{"formula": "SrCu₂Ga (112̄6)", "sg": "R3̄m", "xc": "GGA-PBEsol", "work function [eV]": 3.35}
{"formula": "ZrMo₂O₈ (zirconium(IV) molybdate)", "sg": "P3̄1c", "xc": "r²SCAN+rVV10", "net moment [μB per atom]": 0.00}
{"formula": "3C-SiC", "sg": "F-43m", "case": "carriers: electrons", "xc": "PBEsol, with HSE06's band energies", "electron mobility from full matrix elements, along the best axis [cm²/(V s)]": 2300, "weighted electron mobility, the mobility times the density-of-states mass to the power 3/2 [cm²/(V s)]": 1200, "momentum relaxation time of electrons [fs]": 380, "size of the Seebeck coefficient with 10¹⁸ electrons per cm³, by that model [μV/K]": 390, "acoustic phonons' share of the electrons' resistance, to the nearest 5% [%]": 50, "electrons' density-of-states mass on HSE06's bands [mₑ]": 0.66}
{"formula": "WMoIrB2", "sg": "Imm2", "xc": "r²SCAN+rVV10", "density [g/cm³]": 14.61, "energy above competing phases [meV/atom]": 64, "cohesive energy [eV/atom]": 7.30, "states at Fermi level [per eV per atom]": 0.40}
{"formula": "CuZnAuI₄", "sg": "I4̄", "xc": "r²SCAN+rVV10", "volume [Å³ per atom]": 32.0}
{"formula": "Pt₃Ga₂", "sg": "R3̄", "xc": "GGA-PBEsol", "volume [Å³ per atom]": 16.5}
{"formula": "TlBaLaSi₃O₉", "sg": "P1̄", "xc": "r²SCAN", "shear modulus [GPa]": 26, "Young's modulus [GPa]": 69}
{"formula": "Sc₂RhIr", "sg": "Fm3̄m", "xc": "r²SCAN", "bulk modulus [GPa]": 166}